Computed values

## β-Ga2O3/β-AlIn0.25Ga0.75O3 interface, pseudomorphic on β-AlIn0.25Ga0.75O3(001)
a dielectric-dependent hybrid + spin-orbit coupling results
electron barrier from the first layer into the second: 0.517 eV
theoretical first layer's gap: 5.10 eV
theoretical second layer's gap: 5.75 eV

## β-Ga2O3/β-Al0.75In0.25GaO3 interface, pseudomorphic on β-In0.25Ga1.75O3(010)
a dielectric-dependent hybrid + spin-orbit coupling results
electron barrier from the first layer into the second: 0.521 eV
theoretical first layer's gap: 4.86 eV
theoretical second layer's gap: 5.39 eV

## In0.375Al0.625Sb/In0.75Al0.25Sb interface, pseudomorphic on In0.375Al0.625Sb(001)
HSE06 + spin-orbit coupling results
electron barrier from the first layer into the second: -0.415 eV
hole barrier from the first layer into the second: -0.237 eV
theoretical first layer's gap: 1.23 eV
theoretical second layer's gap: 0.573 eV

## GaAs0.1875P0.8125/AlAs interface, pseudomorphic on GaAs(001)
HSE06 + spin-orbit coupling results
electron barrier from the first layer into the second: -0.0187 eV
hole barrier from the first layer into the second: 0.357 eV
theoretical first layer's gap: 1.63 eV
theoretical second layer's gap: 1.97 eV

## Al0.9375Ga0.0625N/In0.3125Al0.1875Ga0.5N interface, pseudomorphic on GaN(0001)
HSE06 + spin-orbit coupling results
electron barrier from the first layer into the second: -1.86 eV
theoretical first layer's gap: 4.93 eV
theoretical second layer's gap: 2.33 eV

## In0.25Ga0.75Sb/In0.0625Ga0.9375Sb interface, pseudomorphic on In0.125Al0.875Sb(001)
HSE06 + spin-orbit coupling results
electron barrier from the first layer into the second: 0.0251 eV
hole barrier from the first layer into the second: -0.0240 eV
theoretical first layer's gap: 0.323 eV
theoretical second layer's gap: 0.324 eV

## CdSe/Hg0.5Zn0.5Te interface, pseudomorphic on ZnTe(001)
HSE06 + spin-orbit coupling results
electron barrier from the first layer into the second: 0.373 eV
hole barrier from the first layer into the second: -1.10 eV
theoretical first layer's gap: 1.38 eV
theoretical second layer's gap: 0.650 eV

## In0.1875Ga0.8125Sb/In0.375Al0.625As0.5Sb0.5 interface, pseudomorphic on In0.25Al0.75Sb(001)
HSE06 + spin-orbit coupling results
electron barrier from the first layer into the second: 0.298 eV
hole barrier from the first layer into the second: 0.406 eV
theoretical first layer's gap: 0.232 eV
theoretical second layer's gap: 0.937 eV

## In0.5Al0.5As/GaAs0.5625Sb0.4375 interface, pseudomorphic on InP(001)
HSE06 + spin-orbit coupling results
electron barrier from the first layer into the second: -0.0877 eV
hole barrier from the first layer into the second: -0.651 eV
theoretical first layer's gap: 1.43 eV
theoretical second layer's gap: 0.690 eV

## Ge/ZnSe on GaAs(110)
HSE06 + spin-orbit coupling results
remark: this method failed a lab check: barrier for electrons
electron barrier from the first layer into the second: 0.0523 eV
lab value: the interface of Ge with ZnSe: conduction band offset = 0.51 eV (ZnSe's edge is the higher, average of several measurements, amorphous and crystalline Ge, photoemission)

## In0.1875Al0.6875Ga0.125As/In0.375Ga0.625As interface, pseudomorphic on InP(001)
HSE06 + spin-orbit coupling results
electron barrier from the first layer into the second: -0.776 eV
hole barrier from the first layer into the second: -0.325 eV
theoretical first layer's gap: 1.70 eV
theoretical second layer's gap: 0.602 eV

## Zn0.125Cd0.875Te/Cd0.4375Mg0.5625Se0.625Te0.375 interface, pseudomorphic on Zn0.25Cd0.75Te(001)
HSE06 + spin-orbit coupling results
electron barrier from the first layer into the second: 0.0589 eV
hole barrier from the first layer into the second: 0.570 eV
theoretical first layer's gap: 1.30 eV
theoretical second layer's gap: 1.93 eV